First-principles data

DFT-LDA run on InSnSb2 (Cmmm) finished: formation enthalpy = 0.00 eV per atom
DFT (PBEsol) run on HgYAuGa (F-43m) finished: electronic DOS in a window of about ±0.2 eV centered on the Fermi energy = 0.387 states/eV per atom, G_VRH = 16.55 GPa, modulus of elasticity (Hill average) = 46.82 GPa, c11 = 101.6 GPa, c12 = 85.62 GPa, c44 = 26.82 GPa
r2SCAN meta-GGA run on Nb2CSi (Pmm2) finished: atomic volume = 14.6 Å3/atom
rev-vdW-DF2 run on Pb4HgSe2Te3 (R3m) finished: hole eff. mass (directional harmonic avg.) = 0.723 m0
SevenNet-l3i5 (machine-learned potential) run on MgNbRuNi (F-43m) finished: formation enthalpy = -0.25 eV per atom
r2SCAN meta-GGA run on ScZn2SbSO5 (P1) finished: formation enthalpy = -1.90 eV per atom
rVV10 run on 3R-tungsten disulfide, [11-20], [1-100] shear strain component = +1.2% finished: strain energy per atom = 0.723 meV/atom, τ_shear = 1.040 GPa
DFT (PBEsol) run on ordered Hf0.75Zr1.25Al (Cm) finished: formation enthalpy = -0.23 eV per atom
GAM run on ordered Hf0.75Ti0.25O2 (I-42m) finished: calculated smallest direct gap = 3.447 eV
DFT (PBEsol) run on ordered Ba0.25Sr0.75SnO3 (P4/mmm) finished: atomic volume = 13.5 Å3/atom
r2SCAN meta-GGA run on Sr2RuAlO6 (Fm-3m), biaxially strained by +1.5% in the (001) plane, cell otherwise fixed (remark: not the ground state) finished: lowest zone-center optical phonon frequency (negative if imaginary) = -37.32 cm-1
DFT (PBEsol) run on RbBrCl2 (P6_3/mmc) finished: mean clamped-ion dielectric constant = 2.497, long-wavelength index of refraction (isotropic average) = 1.580, double refraction (n_e − n_o) = 0.498
DFT-LDA run on TiRh2Zn (P4/mmm) finished: calculated bandgap energy = 0.00 eV
HSE06+BSE run on Al4CO4 (aluminum tetraoxycarbide) (Cmc2_1) finished: index of refraction n at a wavelength of 589 nm accounting for electron-hole attraction = 1.905 [experiment: Al4CO4 (orthorhombic): refractive index = 1.985 (at 589 nm, least principal value)]
DFT-LDA run on AlPS4 (I-4) (remark: doubtful) finished: hole eff. mass (directional harmonic avg.) = 0.982 m0
rVV10 run on ordered CdSnS1.5Te0.5 (Amm2) finished: formation enthalpy = -0.38 eV per atom